According to ωB97M-V/SMD//B3LYP-D4, aqueous-phase Hf(OH)₃-OY(OH)₂(H₂O) (prior to attack on the bond marked by the dash) has a Hf-O Wiberg bond order (bond to the leaving group) of 1.13, an intrinsic atomic orbital charge on the central Hf of 1.82 e, an intrinsic atomic orbital charge on the leaving O of -0.88 e, a HOMO energy of -10.388 eV and a LUMO energy (may be a diffuse state) of 0.471 eV.

According to ωB97M-V/SMD//B3LYP-D4, the second transition state in the aqueous cleavage of the Hf-O bond of Hf(OH)3-OTi(OH)3 (a cluster model of doped or mixed HfO2) by H2O2 (keeping its O-O bond) (3 further explicit waters, etchant at 1 mol/L, a path on which the metal first binds the new group; at this point: Hf-O forms and 2 H transfers) has a Hf-O Wiberg bond order (bond to the leaving group) of 0.54, an intrinsic atomic orbital charge on the central Hf of 1.69 e, an intrinsic atomic orbital charge on the leaving O of -0.85 e and a Hf-O Wiberg bond order (forming bond) of 0.53.

At the ωB97M-V/SMD//B3LYP-D4 level, the second intermediate in the cleavage of the Hf–O bond of the HfO₂ cluster model Hf(OH)₃-OHf(OH)₃ by HF₂⁻ in aqueous solution (2 further explicit waters, etchant at 1 mol/L, a path on which the metal first binds the new group; at this point: with the bond whole and a new group other than water on the metal) shows a Hf-O Wiberg bond order (bond to the leaving group) of 0.50, an intrinsic atomic orbital charge on the central Hf of 1.86 e, an intrinsic atomic orbital charge on the leaving O of -0.82 e and a Hf-F Wiberg bond order (new bond) of 0.67.

According to ωB97M-V/SMD//B3LYP-D4, the third intermediate in the aqueous cleavage of the Hf-O bond of HfF3-OSi(OH)3 (a cluster model of a silicate of Hf) by H3PO4 (3 further explicit waters, etchant at 1 mol/L, a path on which the metal first binds the new group; at this point: with the bond whole and a new group other than water on the metal) has a Hf-O Wiberg bond order (bond to the leaving group) of 0.33, an intrinsic atomic orbital charge on the central Hf of 1.88 e and an intrinsic atomic orbital charge on the leaving O of -0.87 e.

At the ωB97M-V/SMD//B3LYP-D4 level, the third transition state in the aqueous cleavage of the Hf-O bond of Hf(OH)3-OSi(OH)3 (a cluster model of a silicate of Hf) by F⁻ (3 further explicit waters, etchant at 1 mol/L, a path on which the metal first binds the new group; at this point: Hf-O breaks) shows a Hf-O Wiberg bond order (bond to the leaving group) of 0.05, an intrinsic atomic orbital charge on the central Hf of 1.81 e and an intrinsic atomic orbital charge on the leaving O of -0.93 e.

According to ωB97M-V/SMD//B3LYP-D4, the second transition state in the aqueous cleavage of the Hf-O bond of Hf(OH)3-OSi(OH)3 (a cluster model of a silicate of Hf) by HF (3 further explicit waters, etchant at 1 mol/L, a path on which the metal first binds the new group; at this point: 2 H transfers) has a Hf-O Wiberg bond order (bond to the leaving group) of 0.44, an intrinsic atomic orbital charge on the central Hf of 1.78 e and an intrinsic atomic orbital charge on the leaving O of -0.95 e.

At the ωB97M-V/SMD//B3LYP-D4 level, the fourth transition state in the aqueous cleavage of the Hf-O bond of Hf(OH)3-OAl(OH)2(H2O) (a cluster model of doped or mixed HfO2) by H2O2 (keeping its O-O bond) (3 further explicit waters, etchant at 1 mol/L, a path on which the metal first binds the new group; at this point: Hf-O breaks) shows a Hf-O Wiberg bond order (bond to the leaving group) of 0.06, an intrinsic atomic orbital charge on the central Hf of 1.78 e and an intrinsic atomic orbital charge on the leaving O of -0.92 e.